Calculated properties

At the scalar-relativistic ωB97M-V level, a pair of neutral S and Cd atoms in vacuum (lowest-lying state found, classical elastic scattering, repulsive part of the interaction, vs. relative kinetic energy) (remark: not checked against measurements) shows a momentum-transfer cross section (at 100 eV) of 3.86 Å², a momentum-transfer cross section (at 300 eV) of 2.38 Å², a momentum-transfer cross section (at 1000 eV) of 1.27 Å² and a momentum-transfer cross section (at 3000 eV) of 0.614 Å².
According to B3LYP-D4/C-PCM with no outer waters, TiOCl4²⁻ (aq) (square pyramidal, singlet) has a bond length from Ti to Cl of 2.414 Å and a bond length from Ti to oxo of 1.639 Å.
At the r2SCAN+rVV10 level, the reaction Al-O + NH3 → Al-NH2 + H-O of one molecule with one Al-O bond in Zr2Al2O7 with an amorphous structure (minimum encountered when sampling such bonds) (remark: this method missed its lab check on reaction energies; a learned potential made the glass; the search is unsure in glasses with a metal; the attacked bond doesn't fully break) shows a reaction energy (from the free gas and the empty glass, negative if favourable) of 0.11 eV.
According to HSE06, Sn on Si's site next to a vacancy of O in alpha-quartz SiO2 in P3221 (net spin 0 μB at charge +2 and 1 μB at charge +1) (remark: it has rearranged away from the named sites; one charge is never the lowest (negative U); an unsure charge correction) has a mass-weighted displacement ΔQ between the charge states (+2/+1) of 16.45 amu^½ Å and a largest displacement of an atom between the charge states (+2/+1) of 1.45 Å.